{"formula": "bare W(110)", "case": "reaction [C2H5O]* + Ru(EtCp)2 → EtCp* + [C2H5O]Ru(EtCp) (Ru(EtCp)2 = bis(ethylcyclopentadienyl)ruthenium) at a full inhibitor layer of ethanol (bound by EtOH → C2H5O* + ½ H2; 6.7 per nm²), less one molecule per cell,, 1.48 nm² cell", "xc": "r2SCAN+rVV10", "remark": "not checked against measurements; an inhibitor lifts off the surface, over an unknown barrier; includes a rearrangement of the surface; the reference layer relaxed to a lower form; the top may be a constrained point on the way into the layer", "transition-state energy relative to the separated reactants [eV]": 2.59}
{"formula": "amorphous HfO2 with 6.7×10¹⁴ OH/cm²", "case": "reaction HfCl4 → HfCl3* + Cl* at a full inhibitor layer of (dimethylamino)trimethylsilane (bound by SiMe3(NMe2) + H* → SiC3H9* + C2H7N; 2.5 per nm²), less one molecule per cell,, 1.19 nm² periodic slab model", "xc": "r2SCAN+rVV10", "remark": "not checked against measurements; an unconfirmed saddle; one patch of a glass that a learned potential made", "transition-state energy relative to the separated reactants [eV]": -1.56, "activation energy from the adsorbed state [eV]": 0.85, "increase in TS energy caused by the inhibitor, relative to the uninhibited surface, each at its best site [eV]": 0.72}
{"formula": "a-Si3N4 with 4.3 NH2/nm² and 4.3 NH/nm²", "case": "reaction N-H* + MoCl5 → N-MoCl4* + HCl at a full inhibitor layer of hexafluoroacetylacetone (enol) (bound by Hhfac + NH2* → C5HO2F6* + NH3; 1.7 per nm²), less one molecule per cell,, 1.16 nm² periodic slab model", "xc": "HSE06-D3(BJ)//r2SCAN+rVV10", "remark": "not checked against measurements; its edge-sharing tetrahedra may be unusually reactive; one patch of a glass that a learned potential made; the slab has a lower form", "transition-state energy relative to the separated reactants [eV]": -0.21, "activation energy from the adsorbed state [eV]": 1.25, "increase in TS energy caused by the inhibitor, relative to the uninhibited surface, each at its best site [eV]": 1.05, "energy of the adsorbed products relative to the separated reactants [eV]": -0.83, "overall reaction energy, separated reactants to separated products [eV]": -0.66}
{"formula": "bare Mo(110)", "case": "reaction Mo(MeCp)(CO)2(NO) → Mo(MeCp)(CO)2(NO)* (between the inhibitors; Mo(MeCp)(CO)2(NO) = dicarbonyl(methylcyclopentadienyl)(nitrosyl)molybdenum) at a full inhibitor layer of butanethiol (bound by BuSH → C4H9S* + ½ H2; 5.9 per nm²), less one molecule per cell,, 1.54 nm² cell", "xc": "rev-vdW-DF2//r2SCAN+rVV10", "remark": "not checked against measurements; the inhibitors move aside, over an unknown barrier; the top may be a constrained point on the way into the layer", "transition-state energy relative to the separated reactants [eV]": 0.77, "activation energy from the adsorbed state [eV]": 1.12}
{"formula": "amorphous SiO2 with 4.1×10¹⁴ OH/cm²", "case": "reaction O-H* + RuCp2 → O-Ru(C5H5)* + CpH (RuCp2 = bis(cyclopentadienyl)ruthenium) at a full inhibitor layer of butylphosphonic acid (bound by BuPO3H2 + OH* → PC4H10O3* + H2O; 3.4 per nm²), 1.45 nm² periodic slab model", "xc": "HSE06-D3(BJ)//r2SCAN+rVV10", "remark": "not checked against measurements; a structure isn't fully relaxed; from a constrained structure, not a true saddle; one patch of a glass that a learned potential made; the slab has a lower form", "transition-state energy relative to the separated reactants [eV]": 6.37, "activation energy from the adsorbed state [eV]": 7.17, "increase in TS energy caused by the inhibitor, relative to the uninhibited surface, each at its best site [eV]": 5.60}
{"formula": "TiN (100), bare", "case": "reaction [CH3O]* + Ru(dmbd)(CO)3 → [CH3O]Ru(dmbd)(CO)2* + CO (Ru(dmbd)(CO)3 = tricarbonyl(2,3-dimethylbutadiene)ruthenium) at a full inhibitor layer of trimethoxy(propyl)silane (bound by Si(nPr)(OMe)3 → SiC5H13O2* + CH3O*; 1.7 per nm²), less one molecule per cell,, 1.78 nm² periodic slab model", "xc": "rev-vdW-DF2//r2SCAN+rVV10", "remark": "not checked against measurements; from a constrained structure, not a true saddle; its electronic state is in doubt; the constraint may raise the top", "transition-state energy relative to the separated reactants [eV]": 1.25, "activation energy from the adsorbed state [eV]": 2.42}
{"formula": "clean (0001) facet of Ru", "case": "reaction [C6H17N2Si]* + HfCpCl3 → Cl* + [C6H17N2Si]Hf(C5H5)Cl2* (HfCpCl3 = trichloro(cyclopentadienyl)hafnium) at a full inhibitor layer of bis(dimethylamino)dimethylsilane (bound by SiMe2(NMe2)2 → SiC6H17N2* + ½ H2; 1.9 per nm²), 1.57 nm² periodic slab model", "xc": "rev-vdW-DF2//r2SCAN+rVV10", "remark": "not checked against measurements; from a constrained structure, not a true saddle", "transition-state energy relative to the separated reactants [eV]": 0.82, "activation energy from the adsorbed state [eV]": 1.33}
{"formula": "amorphous Al2O3 with 7.2×10¹⁴ OH/cm²", "case": "reaction O-[C3H9Si]* + MoO2Cl2 → O-MoOCl2(O[C3H9Si])* at a full inhibitor layer of (diethylamino)trimethylsilane (bound by SiMe3(NEt2) + H* → SiC3H9* + C4H11N; 2.7 per nm²), 1.11 nm² periodic slab model", "xc": "ωB97M-V//r2SCAN+rVV10", "remark": "not checked against measurements; one patch of a glass that a learned potential made; the slab has a lower form", "transition-state energy relative to the separated reactants [eV]": 0.82, "activation energy from the adsorbed state [eV]": 1.44, "energy of the adsorbed products relative to the separated reactants [eV]": -0.48}
{"formula": "clean (111) facet of Cu", "case": "reaction SiH3(NiPr2) → C6H16NSi* + H* (by C-H scission; SiH3(NiPr2) = (diisopropylamino)silane) at a full inhibitor layer of aniline (bound by aniline → C6H6N* + ½ H2; 5.4 per nm²), less one molecule per cell,, 1.48 nm² periodic slab model", "xc": "optB88-vdW//r2SCAN+rVV10", "remark": "not checked against measurements", "transition-state energy relative to the separated reactants [eV]": 2.27, "activation energy from the adsorbed state [eV]": 2.85, "increase in TS energy caused by the inhibitor, relative to the uninhibited surface, each at its best site [eV]": 1.85, "energy of the adsorbed products relative to the separated reactants [eV]": 1.93}